Simulation summary

a free-standing (001) film of 6 cation layers cut from tetragonal (P42/nmc) ZrO2, indexed on a 3.6 × 3.6 × 5.2 Å cell, at +3% biaxial strain, bare, held to its symmetry; one-shot HSE06 on r2SCAN+rVV10 orbitals and geometries (remark: not checked against measurements; keeps its phase only while its symmetry is held; the k-mesh can miss a band edge); ionization energy averaged over both surfaces: 7.98 eV; electron affinity χ (two-surface average): 3.14 eV; calculated energy band gap (counting any surface states): 4.8 eV
antipolar Pbca HfO<sub>2</sub> (100) slab in vacuum (6 cation layers), ε<sub>∥</sub> = +3% (biaxial), both faces clean, (hkl) in the 10.0 × 5.2 × 5.0 Å setting; r2SCAN+rVV10 (remark: the same calculation in HSE06 missed its lab check; it may have no barrier to the lower form; only metastable; the k-mesh can miss a band edge); bulk-referenced ionization potential (average of the two surfaces): 8.06 eV